[PBEsol] MoSiB4 (Immm): K_0 = 245 GPa
[PET-OMat-S (machine-learned potential)] Na2YLiI5Br (P1): K_0 = 10 GPa
[PBEsol] V4GaC2P (P-6m2): K_0 = 210 GPa
[PBEsol] VRh3 (Pm-3m): K_0 = 288 GPa
[PET-MAD-S 1.6 (machine-learned potential)] CaLaTi4Ir6 (I4/mmm): K_0 = 152 GPa
[MACE-MPA-0 (machine-learned potential)] LuAuOSe (Cmme): K_0 = 56 GPa
[SevenNet-0 (machine-learned potential)] Hf2ZrCu (P4/mmm): K_0 = 123 GPa
[SevenNet-0 (machine-learned potential)] V3Pd6ZnCd2 (Cmmm) (remark: doubtful: it relaxed to a cell whose proportions differ from the given one's by over 8%): K_0 = 172 GPa
[PET-OMat-S (machine-learned potential)] In5Sb3Te3 (Pmm2): K_0 = 22 GPa
[HSE06] HfZnIn2 (P4/mmm): K_0 = 93 GPa
[HSE06] Zr6PtIn (Pm-3): K_0 = 115 GPa
[PBEsol] Ba5SrS2Se4 (C2/m): K_0 = 43 GPa
[HSE12s] CaNiPdSi2 (I-4m2): K_0 = 113 GPa
[PBEsol] LuHfGe4 (Pm) (remark: doubtful: it relaxed to a cell whose proportions differ from the given one's by over 8%): K_0 = 101 GPa
[PET-MAD-S 1.6 (machine-learned potential)] Pb2Sn2HgTe5 (Cm): K_0 = 29 GPa
[PET-OMat-S (machine-learned potential)] TaMoCoPt (Pmmm): K_0 = 232 GPa
[PET-OMat-S (machine-learned potential)] Al6GaP3As4 (R3m): K_0 = 72 GPa
[PBEsol] HfNb2Mo3 (Cmmm): K_0 = 207 GPa
[PET-OMAD-S (machine-learned potential)] Mg3Hg3Se5Te (P3m1): K_0 = 45 GPa
[rVV10] Hf2TiTe6 (C2/m): K_0 = 30 GPa
[PET-OMat-S (machine-learned potential)] BaSn2S3 (C2/c): K_0 = 19 GPa
[rVV10] Zn2Al2Se5 (P-3m1): K_0 = 42 GPa
[LDA] Lu2InGaN4 (Amm2): K_0 = 147 GPa
[PET-OMAD-S (machine-learned potential)] SiSeS (I212121): K_0 = 25 GPa